Relaxed structures from a DFT study of Sn on Ga's site next to a vacancy of Ga in GaN (P63mc)

They can include metastable forms and reference structures, such as a clean host or a free molecule. Learned potentials proposed many of the starting structures, and made any amorphous part.

A periodic cell (Ga148N150Sn, net moment 2 μB), relaxed in HSE06:
299
Lattice="15.9242 0 0 -7.9621 13.7908 0 0 0 15.534" pbc="T T T"
Ga 0 1.839 -0.001
Ga 6.371 1.838 0.003
Ga 9.552 1.838 0.003
Ga -1.593 4.597 -0.001
Ga 1.592 4.597 -0.001
Ga 7.962 4.597 -0.001
Ga -3.186 7.355 0
Ga 0 7.354 0
Ga 3.185 7.355 0
Ga 6.37 7.355 0
Ga 9.554 7.355 0
Ga -4.778 10.114 0.001
Ga 4.778 10.114 0.001
Ga 7.962 10.113 0
Ga -6.371 12.872 0
Ga 6.37 12.872 0
N 3.179 1.843 1.948
N 6.364 1.84 1.946
N 9.559 1.84 1.946
N 12.745 1.843 1.948
N 4.773 4.602 1.947
N 7.962 4.601 1.948
N 11.15 4.602 1.947
N -1.59 10.11 1.939
N 1.589 10.11 1.939
N -3.191 12.876 1.936
N 3.19 12.876 1.936
N 0 1.841 1.951
N -1.591 4.599 1.951
N 1.591 4.599 1.951
N -3.184 7.358 1.952
N 0 7.356 1.953
N 3.183 7.358 1.952
N 6.369 7.358 1.952
N 9.554 7.358 1.952
N -4.776 10.116 1.955
N 4.775 10.116 1.955
N 7.962 10.115 1.953
N -6.37 12.873 1.952
N 0 12.882 1.953
N 6.369 12.873 1.952
Ga -1.585 11.962 2.541
Ga 1.584 11.962 2.541
Ga 1.591 0.921 2.586
Ga 4.775 0.923 2.575
Ga 11.149 0.923 2.575
Ga 14.332 0.921 2.586
Ga 0 3.679 2.586
Ga 3.184 3.681 2.584
Ga 6.368 3.679 2.583
Ga 9.555 3.679 2.583
Ga 12.739 3.681 2.584
Ga -1.593 6.437 2.587
Ga 1.592 6.437 2.587
Ga 4.776 6.438 2.585
Ga 7.962 6.437 2.587
Ga 11.147 6.438 2.585
Ga -3.182 9.197 2.587
Ga 0 9.196 2.583
Ga 3.181 9.197 2.587
Ga 6.368 9.196 2.589
Ga 9.555 9.196 2.589
Ga -4.775 11.957 2.588
Ga 4.774 11.957 2.588
Ga 7.962 11.954 2.587
Ga 7.962 0.928 2.656
N 1.588 0.923 4.54
N 4.76 0.931 4.529
N 11.163 0.931 4.529
N 14.335 0.923 4.54
N 7.962 1.046 4.536
N 0 3.68 4.54
N 3.179 3.685 4.539
N 6.348 3.719 4.532
N 9.576 3.719 4.532
N 12.745 3.685 4.539
N -1.593 6.436 4.541
N 1.592 6.436 4.541
N 4.773 6.448 4.538
N 7.962 6.445 4.541
N 11.15 6.448 4.538
N -3.188 9.188 4.541
N 0 9.184 4.542
N 3.188 9.187 4.541
N 6.368 9.199 4.542
N 9.555 9.199 4.542
N -1.812 11.823 4.456
N 1.811 11.823 4.456
N -4.787 11.958 4.544
N 4.786 11.958 4.544
N 7.962 11.953 4.54
Ga 6.375 1.85 5.108
Ga 9.549 1.85 5.108
Ga 0 1.842 5.175
Ga 3.177 1.849 5.17
Ga 12.746 1.849 5.17
Ga -1.59 4.598 5.176
Ga 1.589 4.598 5.176
Ga 4.768 4.612 5.172
Ga 7.962 4.597 5.16
Ga 11.155 4.612 5.172
Ga 0 7.343 5.18
Ga -3.186 7.352 5.178
Ga 3.185 7.352 5.178
Ga 6.369 7.359 5.174
Ga 9.555 7.359 5.174
Ga -4.776 10.117 5.177
Ga -1.583 10.068 5.209
Ga 1.582 10.068 5.209
Ga 4.775 10.117 5.177
Ga 7.962 10.115 5.176
Ga -6.377 12.876 5.177
Ga -3.21 12.912 5.199
Ga 3.209 12.912 5.199
Ga 6.376 12.876 5.177
N 0 1.84 7.129
N 3.166 1.843 7.127
N 12.757 1.843 7.127
N 6.29 1.88 7.093
N 9.634 1.88 7.093
N -1.59 4.596 7.13
N 1.589 4.596 7.13
N 4.765 4.606 7.128
N 7.962 4.594 7.124
N 11.159 4.606 7.128
N -3.186 7.347 7.131
N 0 7.345 7.133
N 3.185 7.347 7.131
N 6.369 7.354 7.129
N 9.555 7.354 7.129
N -4.778 10.111 7.132
N -1.603 10.072 7.143
N 1.602 10.072 7.143
N 4.778 10.111 7.132
N 7.962 10.113 7.13
N -6.372 12.871 7.131
N -3.187 12.871 7.141
N 3.186 12.871 7.141
N 6.371 12.871 7.131
N 0 12.707 7.185
Sn 7.962 0.837 7.642
Ga 1.583 0.918 7.766
Ga 4.733 0.916 7.771
Ga 11.19 0.916 7.771
Ga 14.34 0.918 7.766
Ga 0 3.677 7.767
Ga 3.178 3.68 7.766
Ga 6.355 3.709 7.763
Ga 9.569 3.709 7.763
Ga 12.745 3.68 7.766
Ga -1.593 6.431 7.769
Ga 1.593 6.431 7.769
Ga 4.776 6.439 7.768
Ga 7.962 6.438 7.761
Ga 11.147 6.439 7.768
Ga -3.197 9.177 7.775
Ga 0 9.178 7.784
Ga 3.196 9.177 7.775
Ga 6.371 9.193 7.765
Ga 9.552 9.193 7.765
Ga -4.782 11.947 7.77
Ga -1.597 11.908 7.766
Ga 1.597 11.908 7.766
Ga 4.782 11.947 7.77
Ga 7.962 11.95 7.767
N 1.59 0.917 9.719
N 4.774 0.917 9.72
N 7.962 0.92 9.748
N 11.149 0.917 9.72
N 14.333 0.917 9.719
N 0 3.675 9.72
N 3.184 3.676 9.719
N 6.368 3.677 9.714
N 9.555 3.677 9.714
N 12.739 3.676 9.719
N -1.594 6.432 9.721
N 1.593 6.432 9.721
N 4.779 6.433 9.721
N 7.962 6.433 9.716
N 11.145 6.433 9.721
N -3.192 9.185 9.726
N 0 9.188 9.732
N 3.191 9.185 9.726
N 6.371 9.191 9.719
N 9.552 9.191 9.719
N -4.783 11.949 9.722
N -1.612 11.934 9.738
N 1.611 11.934 9.738
N 4.782 11.949 9.722
N 7.962 11.95 9.72
Ga 0 12.837 10.347
Ga 0 1.838 10.357
Ga 3.179 1.838 10.358
Ga 6.356 1.845 10.365
Ga 9.567 1.845 10.365
Ga 12.744 1.838 10.358
Ga -1.592 4.595 10.357
Ga 1.591 4.595 10.357
Ga 4.775 4.597 10.357
Ga 7.962 4.597 10.355
Ga 11.149 4.597 10.357
Ga -3.187 7.349 10.36
Ga 0 7.348 10.36
Ga 3.186 7.349 10.36
Ga 6.37 7.354 10.355
Ga 9.553 7.354 10.355
Ga -4.781 10.11 10.358
Ga -1.599 10.102 10.366
Ga 1.599 10.102 10.366
Ga 4.78 10.11 10.358
Ga 7.962 10.111 10.356
Ga -6.372 12.869 10.357
Ga -3.19 12.864 10.362
Ga 3.189 12.864 10.362
Ga 6.372 12.869 10.357
N 0 1.838 12.309
N 3.183 1.839 12.308
N 6.367 1.839 12.309
N 9.556 1.839 12.309
N 12.741 1.839 12.308
N -1.593 4.595 12.309
N 1.592 4.595 12.309
N 4.777 4.595 12.308
N 7.962 4.595 12.306
N 11.146 4.595 12.308
N 0 7.349 12.311
N -3.186 7.351 12.311
N 3.185 7.351 12.311
N 6.37 7.354 12.308
N 9.553 7.354 12.308
N -4.779 10.111 12.309
N -1.594 10.107 12.317
N 1.594 10.107 12.317
N 4.779 10.111 12.309
N 7.962 10.112 12.309
N -6.372 12.871 12.308
N -3.189 12.872 12.314
N 0 12.867 12.303
N 3.188 12.871 12.314
N 6.371 12.871 12.308
Ga 1.591 0.918 12.945
Ga 4.774 0.919 12.946
Ga 7.962 0.915 12.939
Ga 11.149 0.919 12.946
Ga 14.332 0.918 12.945
Ga 0 3.676 12.945
Ga 3.184 3.677 12.945
Ga 6.37 3.678 12.947
Ga 9.554 3.678 12.947
Ga 12.739 3.677 12.945
Ga -1.593 6.433 12.947
Ga 1.592 6.433 12.947
Ga 4.778 6.434 12.945
Ga 7.962 6.435 12.944
Ga 11.145 6.434 12.945
Ga -3.189 9.19 12.946
Ga 0 9.188 12.945
Ga 3.188 9.19 12.946
Ga 6.37 9.192 12.946
Ga 9.553 9.192 12.946
Ga -4.781 11.95 12.945
Ga -1.593 11.95 12.942
Ga 1.593 11.95 12.942
Ga 4.78 11.95 12.945
Ga 7.962 11.951 12.946
N 1.591 0.919 14.896
N 4.775 0.923 14.893
N 7.962 0.921 14.889
N 11.148 0.923 14.893
N 14.332 0.919 14.896
N 0 3.678 14.897
N 3.184 3.679 14.895
N 6.37 3.678 14.896
N 9.554 3.678 14.896
N 12.74 3.679 14.895
N -1.593 6.435 14.898
N 1.592 6.435 14.898
N 4.778 6.436 14.897
N 7.962 6.437 14.896
N 11.146 6.436 14.897
N -3.189 9.193 14.897
N 0 9.19 14.894
N 3.188 9.193 14.897
N 6.37 9.194 14.899
N 9.554 9.194 14.899
N -4.781 11.95 14.895
N -1.592 11.953 14.896
N 1.592 11.953 14.896
N 4.78 11.95 14.895
N 7.962 11.952 14.898
Ga 3.183 1.841 15.531
Ga 12.74 1.841 15.531
Ga 4.777 4.597 15.532
Ga 11.146 4.597 15.532
Ga -1.593 10.11 15.523
Ga 1.592 10.11 15.523
Ga -3.19 12.874 15.521
Ga 0 12.879 15.529
Ga 3.189 12.874 15.521

A periodic cell (Ga148N150Sn, charge -1, net moment 1 μB), relaxed in HSE06:
299
Lattice="15.9242 0 0 -7.9621 13.7908 0 0 0 15.534" pbc="T T T"
Ga 9.556 1.843 -0.001
Ga 12.72 1.884 0.024
Ga 11.149 4.604 -0.001
Ga -3.185 7.356 -0.001
Ga 4.779 10.108 0
Ga 6.399 12.834 0.023
Ga 3.193 12.876 -0.001
N 3.264 1.885 1.915
N 4.789 4.61 1.948
N -0.002 7.358 1.95
N -6.371 12.77 1.919
N -3.187 12.871 1.948
N 6.386 1.844 1.952
N 9.547 1.842 1.954
N 12.701 1.849 1.963
N -1.623 4.626 1.954
N 1.591 4.598 1.954
N 7.962 4.599 1.953
N 11.137 4.601 1.955
N -3.195 7.361 1.956
N 3.187 7.358 1.956
N 6.371 7.353 1.953
N 9.551 7.351 1.954
N -4.775 10.094 1.954
N -1.593 10.113 1.952
N 1.593 10.114 1.953
N 4.776 10.11 1.956
N 7.956 10.092 1.952
N 0 12.872 1.953
N 3.183 12.872 1.956
N 6.368 12.863 1.966
N -0.141 1.897 2.06
Sn 1.528 0.952 2.46
Ga 4.811 0.917 2.583
Ga 7.966 0.919 2.589
Ga 11.13 0.92 2.594
Ga 14.287 0.929 2.596
Ga -0.036 3.699 2.559
Ga 3.192 3.72 2.58
Ga 6.372 3.682 2.586
Ga 9.553 3.68 2.588
Ga 12.737 3.689 2.591
Ga -1.6 6.444 2.582
Ga 1.588 6.432 2.577
Ga 4.778 6.442 2.586
Ga 7.961 6.434 2.589
Ga 11.145 6.436 2.589
Ga -3.181 9.187 2.59
Ga 0 9.19 2.583
Ga 3.182 9.191 2.588
Ga 6.363 9.184 2.589
Ga 9.554 9.184 2.589
Ga -4.755 11.919 2.587
Ga -1.59 11.949 2.583
Ga 1.591 11.95 2.587
Ga 4.77 11.947 2.592
Ga 7.938 11.913 2.596
N 4.779 0.918 4.537
N 7.959 0.918 4.544
N 11.134 0.917 4.547
N 3.184 3.679 4.537
N 6.368 3.678 4.541
N 9.55 3.677 4.543
N 12.733 3.679 4.548
N -1.598 6.445 4.542
N 1.592 6.441 4.537
N 4.776 6.437 4.542
N 7.96 6.436 4.543
N 11.143 6.437 4.544
N -3.186 9.196 4.545
N -0.001 9.196 4.539
N 3.182 9.194 4.543
N 6.367 9.192 4.544
N 9.552 9.193 4.544
N -4.776 11.948 4.54
N 4.771 11.946 4.546
N 7.958 11.948 4.546
N -1.594 11.952 4.539
N 1.589 11.951 4.542
N 1.6 0.911 4.572
N 14.299 0.904 4.569
N -0.006 3.702 4.552
Ga 3.196 1.847 5.185
Ga 6.37 1.84 5.178
Ga 9.549 1.84 5.181
Ga 12.725 1.84 5.188
Ga -0.029 1.855 5.153
Ga -1.596 4.605 5.178
Ga 1.585 4.601 5.173
Ga 4.775 4.598 5.177
Ga 7.96 4.597 5.178
Ga 11.144 4.598 5.178
Ga -3.187 7.356 5.178
Ga -0.002 7.355 5.173
Ga 3.181 7.354 5.175
Ga 6.367 7.353 5.18
Ga 9.553 7.353 5.18
Ga -4.777 10.109 5.181
Ga -1.592 10.113 5.177
Ga 1.59 10.112 5.178
Ga 4.773 10.11 5.18
Ga 7.959 10.107 5.182
Ga -6.37 12.856 5.19
Ga -3.185 12.871 5.177
Ga -0.002 12.87 5.178
Ga 3.181 12.87 5.18
Ga 6.36 12.868 5.188
N -0.004 1.839 7.116
N 3.187 1.839 7.129
N 6.368 1.838 7.13
N 9.55 1.839 7.133
N 12.731 1.84 7.139
N -1.598 4.601 7.131
N 1.594 4.599 7.128
N 4.777 4.597 7.128
N 7.96 4.597 7.131
N 11.141 4.599 7.13
N -3.188 7.356 7.131
N -0.001 7.357 7.127
N 3.184 7.356 7.128
N 6.368 7.354 7.132
N 9.552 7.354 7.132
N -4.779 10.113 7.132
N -1.593 10.113 7.13
N 1.591 10.113 7.131
N 4.775 10.111 7.132
N 7.961 10.11 7.132
N -6.37 12.867 7.133
N -3.186 12.871 7.129
N -0.001 12.87 7.131
N 3.182 12.87 7.132
N 6.368 12.865 7.139
Ga 1.586 0.923 7.76
Ga 4.775 0.919 7.771
Ga 7.96 0.919 7.769
Ga 11.143 0.918 7.77
Ga 14.332 0.922 7.763
Ga -0.002 3.677 7.758
Ga 3.183 3.679 7.767
Ga 6.367 3.677 7.767
Ga 9.553 3.678 7.769
Ga 12.736 3.681 7.766
Ga -1.593 6.437 7.767
Ga 1.59 6.435 7.765
Ga 4.774 6.435 7.767
Ga 7.96 6.435 7.769
Ga 11.146 6.436 7.768
Ga -3.185 9.193 7.768
Ga -0.001 9.191 7.769
Ga 3.183 9.191 7.769
Ga 6.367 9.192 7.769
Ga 9.554 9.192 7.769
Ga 4.774 11.95 7.77
Ga 7.961 11.949 7.771
Ga -4.777 11.951 7.772
Ga -1.594 11.951 7.768
Ga 1.591 11.95 7.77
N 1.593 0.918 9.707
N 4.778 0.918 9.718
N 7.962 0.918 9.72
N 11.144 0.917 9.72
N 14.334 0.921 9.715
N 0 3.676 9.706
N 3.187 3.676 9.712
N 6.37 3.677 9.717
N 9.553 3.677 9.72
N 12.735 3.679 9.712
N -1.592 6.438 9.714
N 1.592 6.438 9.713
N 4.776 6.435 9.718
N 7.961 6.435 9.72
N 11.146 6.435 9.719
N -3.184 9.193 9.718
N 0 9.192 9.72
N 3.184 9.193 9.721
N 6.369 9.193 9.72
N 9.555 9.192 9.719
N 4.774 11.95 9.72
N 7.964 11.948 9.717
N -4.777 11.951 9.719
N -1.592 11.951 9.719
N 1.593 11.951 9.722
Ga 12.74 1.842 10.347
Ga 6.371 12.871 10.347
Ga 0.008 1.843 10.363
Ga 3.18 1.838 10.363
Ga 6.368 1.838 10.357
Ga 9.555 1.839 10.358
Ga -1.591 4.595 10.354
Ga 1.59 4.595 10.354
Ga 4.774 4.595 10.356
Ga 7.961 4.595 10.357
Ga 11.149 4.596 10.358
Ga -3.182 7.352 10.358
Ga 0 7.35 10.361
Ga 3.181 7.351 10.359
Ga 6.368 7.353 10.357
Ga 9.555 7.353 10.357
Ga -4.776 10.112 10.357
Ga -1.592 10.111 10.358
Ga 1.592 10.111 10.359
Ga 4.776 10.112 10.359
Ga 7.963 10.112 10.357
Ga -6.37 12.877 10.363
Ga -3.185 12.871 10.358
Ga 0 12.87 10.358
Ga 3.185 12.871 10.361
N 0.011 1.841 12.304
N 3.187 1.841 12.302
N 6.375 1.839 12.305
N 9.558 1.839 12.309
N 12.738 1.843 12.294
N -1.603 4.597 12.286
N 1.601 4.598 12.285
N 4.784 4.599 12.304
N 7.963 4.596 12.308
N 11.144 4.597 12.308
N -3.184 7.353 12.306
N 0.001 7.351 12.31
N 3.185 7.355 12.308
N 6.37 7.354 12.308
N 9.554 7.352 12.308
N -4.775 10.107 12.304
N -1.59 10.111 12.309
N 1.594 10.113 12.311
N 4.778 10.114 12.31
N 7.962 10.106 12.306
N -6.371 12.866 12.302
N -3.181 12.869 12.306
N 0.003 12.87 12.31
N 3.189 12.872 12.313
N 6.372 12.867 12.294
Ga 4.773 0.922 12.943
Ga 7.965 0.92 12.944
Ga 11.157 0.924 12.946
Ga 14.356 0.935 12.901
Ga 3.178 3.68 12.936
Ga 6.369 3.677 12.944
Ga 9.557 3.678 12.946
Ga 12.748 3.681 12.943
Ga 4.775 6.434 12.944
Ga 7.962 6.434 12.944
Ga 11.151 6.435 12.944
Ga -3.183 9.188 12.945
Ga 0.001 9.185 12.948
Ga 3.186 9.19 12.946
Ga 6.37 9.192 12.944
Ga 9.558 9.192 12.942
Ga -4.779 11.951 12.942
Ga -1.592 11.95 12.946
Ga 1.596 11.951 12.948
Ga 4.786 11.956 12.947
Ga 7.964 11.952 12.932
Ga 1.587 0.925 13.023
Ga 0.001 3.68 12.997
Ga -1.59 6.42 12.956
Ga 1.591 6.419 12.958
N 14.108 0.79 14.81
N -0.014 3.829 14.843
N 1.729 0.824 14.893
N 4.828 0.918 14.89
N 7.977 0.918 14.896
N 11.143 0.923 14.9
N 3.196 3.688 14.884
N 6.376 3.681 14.897
N 9.554 3.681 14.899
N 12.73 3.691 14.895
N 4.783 6.439 14.896
N 7.962 6.435 14.897
N 11.142 6.439 14.897
N -1.614 6.464 14.9
N 1.614 6.455 14.904
N -3.179 9.188 14.896
N 0.005 9.194 14.899
N 3.191 9.199 14.899
N 6.37 9.188 14.898
N 9.557 9.183 14.897
N -4.745 11.9 14.889
N -1.583 11.948 14.899
N 4.782 11.944 14.903
N 7.965 11.927 14.887
N 1.6 11.953 14.9
Ga 3.184 1.834 15.458
Ga 6.386 1.841 15.527
Ga -1.557 4.584 15.52
Ga 1.55 4.558 15.512
Ga 4.771 4.596 15.523
Ga 7.962 4.598 15.532
Ga 0.001 7.338 15.521
Ga 9.554 7.35 15.532
Ga 3.186 7.355 15.532
Ga 6.369 7.351 15.531
Ga -4.766 10.092 15.53
Ga -1.589 10.108 15.528
Ga 1.595 10.11 15.531
Ga 7.967 10.1 15.527
Ga -6.347 12.857 15.465
Ga -3.186 12.873 15.515
Ga 0.005 12.871 15.53

A periodic cell (Ga148N150Sn, charge -2), relaxed in HSE06:
299
Lattice="15.9242 0 0 -7.9621 13.7908 0 0 0 15.534" pbc="T T T"
Ga 6.378 1.841 -0.001
Ga 9.545 1.841 -0.001
Ga 7.962 4.598 0
Ga -4.774 10.107 0.001
Ga 4.773 10.107 0.001
Ga -3.178 12.87 -0.001
Ga -0.001 12.871 0
Ga 3.177 12.87 -0.001
N -0.001 1.82 1.983
N 3.188 1.839 1.952
N 6.371 1.839 1.956
N 9.551 1.839 1.956
N 12.735 1.839 1.952
N -1.622 4.618 1.97
N 1.62 4.618 1.97
N 4.785 4.6 1.952
N 7.961 4.6 1.956
N 11.138 4.6 1.952
N -3.194 7.366 1.953
N -0.001 7.361 1.955
N 3.192 7.366 1.953
N 6.372 7.358 1.952
N 9.551 7.358 1.952
N -4.78 10.115 1.957
N -1.594 10.117 1.955
N 1.593 10.117 1.955
N 4.779 10.115 1.957
N 7.962 10.115 1.951
N -6.368 12.867 1.951
N -3.184 12.872 1.955
N -0.001 12.873 1.956
N 3.183 12.872 1.955
N 6.367 12.867 1.951
Ga -0.001 3.711 2.545
Ga 1.605 0.913 2.597
Ga 4.779 0.921 2.59
Ga 7.961 0.92 2.592
Ga 11.144 0.921 2.59
Ga 14.318 0.913 2.598
Ga 3.188 3.686 2.588
Ga 6.37 3.681 2.588
Ga 9.553 3.681 2.588
Ga 12.735 3.687 2.588
Ga -1.599 6.444 2.588
Ga 1.597 6.444 2.588
Ga 4.777 6.438 2.584
Ga 7.961 6.438 2.589
Ga 11.146 6.438 2.585
Ga -3.186 9.196 2.589
Ga -0.001 9.193 2.586
Ga 3.185 9.196 2.589
Ga 6.37 9.193 2.589
Ga 9.553 9.193 2.589
Ga -4.775 11.951 2.591
Ga -1.592 11.952 2.591
Ga 1.591 11.952 2.591
Ga 4.774 11.951 2.591
Ga 7.962 11.952 2.589
N 1.595 0.917 4.542
N 4.779 0.919 4.541
N 7.961 0.919 4.544
N 11.144 0.919 4.541
N 14.328 0.917 4.542
N -0.001 3.68 4.516
N 3.19 3.676 4.542
N 6.371 3.678 4.542
N 9.552 3.678 4.542
N 12.733 3.676 4.542
N -1.595 6.444 4.542
N 1.594 6.444 4.542
N 4.779 6.437 4.539
N 7.962 6.437 4.543
N 11.144 6.438 4.539
N -3.186 9.197 4.543
N -0.001 9.2 4.54
N 3.185 9.197 4.543
N 6.37 9.194 4.543
N 9.553 9.194 4.543
N -4.778 11.953 4.543
N -1.593 11.953 4.543
N 1.592 11.953 4.543
N 4.777 11.953 4.543
N 7.961 11.952 4.541
Ga -0.001 1.849 5.17
Ga 3.186 1.841 5.181
Ga 6.369 1.841 5.181
Ga 9.554 1.841 5.181
Ga 12.737 1.841 5.181
Ga -1.589 4.597 5.168
Ga 1.588 4.597 5.168
Ga 4.776 4.598 5.179
Ga 7.961 4.597 5.181
Ga 11.147 4.598 5.179
Ga -3.186 7.355 5.18
Ga -0.001 7.357 5.176
Ga 3.184 7.355 5.18
Ga 6.368 7.354 5.182
Ga 9.555 7.354 5.182
Ga -4.778 10.113 5.181
Ga -1.593 10.113 5.18
Ga 1.591 10.113 5.18
Ga 4.777 10.113 5.181
Ga 7.962 10.114 5.182
Ga -6.371 12.873 5.184
Ga -3.185 12.872 5.181
Ga -0.001 12.872 5.181
Ga 3.184 12.872 5.181
Ga 6.37 12.873 5.184
N -0.001 1.84 7.116
N 3.185 1.835 7.124
N 6.369 1.839 7.13
N 9.554 1.839 7.13
N 12.738 1.835 7.124
N -1.591 4.596 7.114
N 1.59 4.596 7.114
N 4.779 4.599 7.125
N 7.962 4.597 7.132
N 11.144 4.599 7.126
N -3.189 7.355 7.126
N -0.001 7.359 7.118
N 3.187 7.355 7.126
N 6.369 7.354 7.133
N 9.554 7.354 7.133
N -4.778 10.112 7.131
N -1.593 10.113 7.13
N 1.592 10.113 7.13
N 4.777 10.112 7.131
N 7.961 10.112 7.132
N -6.371 12.871 7.131
N -3.184 12.87 7.13
N -0.001 12.871 7.132
N 3.183 12.87 7.13
N 6.369 12.871 7.131
Ga 1.586 0.927 7.777
Ga 4.774 0.921 7.77
Ga 7.962 0.921 7.77
Ga 11.149 0.921 7.77
Ga 14.337 0.927 7.777
Ga -0.001 3.677 7.788
Ga 3.179 3.679 7.767
Ga 6.365 3.68 7.773
Ga 9.558 3.68 7.773
Ga 12.744 3.679 7.767
Ga -1.589 6.431 7.767
Ga 1.588 6.431 7.767
Ga 4.772 6.433 7.776
Ga 7.962 6.435 7.773
Ga 11.151 6.433 7.776
Ga -3.184 9.188 7.773
Ga -0.001 9.188 7.772
Ga 3.183 9.189 7.773
Ga 6.368 9.192 7.772
Ga 9.555 9.192 7.772
Ga -1.594 11.95 7.771
Ga 1.593 11.95 7.771
Ga -4.779 11.952 7.771
Ga 4.777 11.952 7.77
Ga 7.962 11.954 7.772
N 1.596 0.919 9.714
N 4.784 0.914 9.717
N 7.961 0.917 9.719
N 11.139 0.914 9.717
N 14.327 0.919 9.714
N -0.001 3.674 9.714
N 3.191 3.669 9.695
N 6.369 3.677 9.72
N 9.554 3.677 9.72
N 12.732 3.669 9.695
N -1.588 6.444 9.696
N 1.587 6.444 9.696
N 4.773 6.432 9.724
N 7.962 6.435 9.723
N 11.15 6.432 9.724
N -3.185 9.191 9.719
N -0.001 9.198 9.719
N 3.183 9.191 9.719
N 6.369 9.191 9.722
N 9.554 9.191 9.722
N -4.775 11.947 9.717
N 4.773 11.947 9.716
N 7.962 11.948 9.719
N -1.592 11.95 9.72
N 1.591 11.95 9.72
Ga 3.182 1.847 10.348
Ga 12.741 1.847 10.348
Ga 6.368 1.84 10.357
Ga 9.555 1.84 10.357
Ga 0 1.864 10.442
Ga -1.582 4.592 10.413
Ga 1.58 4.592 10.413
Ga 4.758 4.588 10.373
Ga 7.962 4.593 10.361
Ga 11.165 4.588 10.373
Ga -3.168 7.341 10.372
Ga -0.001 7.342 10.358
Ga 3.167 7.341 10.372
Ga 6.363 7.349 10.362
Ga 9.56 7.349 10.362
Ga -4.774 10.109 10.358
Ga -1.592 10.107 10.359
Ga 1.591 10.107 10.359
Ga 4.772 10.109 10.358
Ga 7.962 10.113 10.36
Ga -6.37 12.879 10.357
Ga -3.186 12.87 10.356
Ga -0.001 12.87 10.356
Ga 3.185 12.87 10.356
Ga 6.369 12.879 10.357
N -1.759 4.69 12.249
N 1.757 4.69 12.249
N -0.001 1.643 12.303
N 3.207 1.83 12.297
N 6.378 1.833 12.309
N 9.545 1.833 12.309
N 12.716 1.83 12.297
N 4.815 4.586 12.317
N 7.962 4.594 12.312
N 11.108 4.586 12.317
N -3.197 7.389 12.315
N -0.001 7.366 12.306
N 3.196 7.389 12.315
N 6.37 7.352 12.313
N 9.553 7.352 12.313
N -4.775 10.107 12.309
N -1.591 10.119 12.311
N 1.589 10.119 12.311
N 4.774 10.107 12.309
N 7.962 10.106 12.313
N -6.34 12.82 12.303
N 6.339 12.82 12.303
N -3.176 12.866 12.31
N -0.001 12.87 12.309
N 3.175 12.866 12.31
Ga 1.597 0.909 12.87
Ga 4.778 0.921 12.935
Ga 7.961 0.916 12.943
Ga 11.145 0.921 12.935
Ga 14.326 0.909 12.87
Ga 3.143 3.692 12.925
Ga 6.374 3.676 12.945
Ga 9.549 3.676 12.945
Ga 12.78 3.692 12.925
Ga -1.583 6.391 12.927
Ga 1.582 6.391 12.927
Ga 4.758 6.424 12.931
Ga 7.962 6.432 12.94
Ga 11.165 6.424 12.931
Ga -3.183 9.193 12.944
Ga -0.001 9.18 12.941
Ga 3.182 9.193 12.944
Ga 6.365 9.189 12.94
Ga 9.558 9.189 12.94
Ga -4.765 11.936 12.94
Ga -1.589 11.949 12.944
Ga 1.588 11.949 12.944
Ga 4.764 11.936 12.94
Ga 7.962 11.959 12.925
N 1.68 0.869 14.863
N 4.798 0.913 14.897
N 7.961 0.916 14.9
N 11.125 0.913 14.897
N 14.243 0.869 14.863
N 3.195 3.676 14.903
N 6.376 3.675 14.905
N 9.547 3.675 14.905
N 12.728 3.676 14.903
N 4.779 6.439 14.897
N 7.962 6.436 14.899
N 11.144 6.439 14.897
N -1.605 6.475 14.899
N 1.604 6.475 14.899
N -3.187 9.206 14.903
N -0.001 9.204 14.9
N 3.185 9.206 14.903
N 6.369 9.195 14.899
N 9.555 9.195 14.899
N -4.763 11.94 14.9
N 4.762 11.94 14.9
N -1.589 11.953 14.901
N 1.588 11.953 14.901
N 7.962 11.955 14.894
N -0.001 3.821 15.053
Sn 0 1.904 15.399
Ga 3.229 1.853 15.527
Ga 12.694 1.853 15.527
Ga -1.606 4.639 15.509
Ga 1.605 4.639 15.509
Ga 4.777 4.598 15.524
Ga 11.147 4.598 15.524
Ga -3.187 7.365 15.525
Ga -0.001 7.355 15.523
Ga 3.186 7.365 15.525
Ga 6.367 7.353 15.527
Ga 9.556 7.353 15.527
Ga -1.591 10.113 15.532
Ga 1.59 10.113 15.532
Ga 7.962 10.111 15.527
Ga -6.352 12.839 15.53
Ga 6.351 12.838 15.53
